Task: estimate the PET-OMat-S (machine-learned potential) result for MnPt6Ni [No. 123].
Answer: volume 14.8 Å³/atom

Q: What does BEEF-vdW give for TiMo3S6Te2 [No. 156]?
A: The volume is 21.2 Å³/atom.

In experiments on Nb2O5 (α), the electron mass is 4 m_e (oxygen-deficient, n-type, Seebeck effect).
Q: What does GGA-PBEsol give for N-niobium pentoxide (-1.2% (001) biaxial strain)?
A: The mean electron mass is 0.66 m_e.

Task: estimate the r²SCAN result for Nb3Au5 [No. 123].
Answer: reflectance at 589 nm 53.37 %, refractive index at 589 nm 3.711, extinction coefficient at 589 nm 3.105, refractive index at 193 nm 1.531 and extinction coefficient at 193 nm 2.257

Q: What does rev-vdW-DF2 give for NbW2S5Te [No. 8] (biaxially strained by -1.5% in the (010) plane, cell otherwise fixed)?
A: The computed band gap is 0.00 eV.

Q: What does DD-r2SCANH give for germanium tetrafluoride [No. 15] (+3% (010) biaxial strain)?
A: The computed smallest direct gap is 13.30 eV.

Task: estimate the GGA-PBEsol result for Y4Co3Zn [No. 25] (-1% (010) biaxial strain).
Answer: density of states within about 0.2 eV of the Fermi level 1.065 states/eV per atom, spin polarisation near the Fermi level -22.38 %, largest spin moment on one atom 0.744 μB, energy relative to the unstrained cell 0.912 meV/atom and mean in-plane stress, positive in tension -0.598 GPa

Q: What does rMS-RPBEl give for NbIr2Co [No. 40]?
A: The density of states within about 0.2 eV of the Fermi level is 0.539 states/eV per atom.